Simulation summary

Formula; Symmetry; Case; Theory; Remark; Ionization energy [eV]
GaSbO4; Cmmm; (010) surface, ending in O over GaSbO2, from the bulk band edges; DFT-r2SCAN; -; 8.2
SrMn(SeO3)2(0 1 1) slab; P21/c; O termination above Mn, from the bulk band edges; DFT-HSE06; -; 6.4
BaSrCaMgSi2O8(11-20) slab; P3m1; 2 O termination above BaSrCaMgSi2O4, from the bulk band edges; DFT-HSE06; -; 7.1
MgZn2Te3(0 1 0) slab; Cc; MgZnTe2 termination above MgZnTe2, from the bulk band edges; DFT-HSE06; -; 5.8
CuAlTeS; I212121; (011) surface, ending in Cu over Te, from the bulk band edges; DFT-HSE06; -; 5.5
huntite-type yttrium aluminium borate(11-23) slab; -; 3 O termination above B, from the bulk band edges; DFT-HSE06; -; 8.4
BaB2S4(0001) slab; R-3c; Ba termination above 3 S, from the bulk band edges; DFT-HSE06; -; 7.6
gadolinium(III) oxide(1 1 0) slab; Ia-3; GdO2 termination above O, from the bulk band edges; DFT-r2SCAN; -; 4.9
barium hydride nitride(0001) slab; R-3m; a half layer of H termination above Ba, from the bulk band edges; DFT-r2SCAN; -; 3.6
Sr2AgIrO6(0 1 0) slab; P-1; O termination above O and O, from the bulk band edges; DFT-r2SCAN; -; 5.4
Li2TaNbO6(10-10) slab; R3; 2 O termination above Li2TaNbO2, from the bulk band edges; DFT-HSE06; -; 8.2
RbVO2(SeO4)·3H2O(1 0 0) slab; P21; H termination above O and O, from the bulk band edges; DFT-r2SCAN; -; 7.3
Mg2(BO3)F(1 1 0) slab; Pnma; a half layer of O termination above B, from the bulk band edges; DFT-HSE06; -; 7.3
cobalt zirconium hexafluoride(01-12) slab; R-3m; a half layer of F termination above CoZrF4, from the bulk band edges; r2SCAN+U; -; 8.0
K2MoO3S(0 0 1) slab; C2/m; S termination above O, from the bulk band edges; DFT-HSE06; -; 7.0
BiIn2Te4(1 0 1) slab; P4/nnc; a half layer of Te termination above a half layer of In, a half layer of Te and Te, from the bulk band edges; DFT-HSE06; -; 5.7
Y2MgHfO6(0 1 0) slab; P21/c; a half layer of O termination above a half layer of O and YO, from the bulk band edges; DFT-HSE06; -; 8.1
Ag2Al2Se3S; C2; (110) surface, ending in S over Al, from the bulk band edges; DFT-HSE06; -; 6.6
DySBr; Pmmn; (013) surface, ending in Br over half a plane of S, Dy and Br, from the bulk band edges; DFT-HSE06; 4f levels left out; 7.5
scandium carbodiimide(11-20) slab; R-3c; CN4 termination above 2 C, from the bulk band edges; DFT-HSE06; -; 7.8
BaBiO(BO3); Pnma; (101) surface, ending in 2 O over O, from the bulk band edges; DFT-HSE06; -; 6.6
Sr3Mg2Cu2P4(10-10) slab; P-3m1; a half layer of Sr termination above MgCuP2, from the bulk band edges; DFT-r2SCAN; The ionisation energy lies outside the usual range, so it may be wrong; 1.8
Ca2BN2H(2 1 0) slab; Pnma; N termination above H, from the bulk band edges; DFT-r2SCAN; -; 4.6
BiMnS2Cl(1 0 0) slab; Pnma; a half layer of S termination above Bi, from the bulk band edges; DFT-HSE06; -; 5.9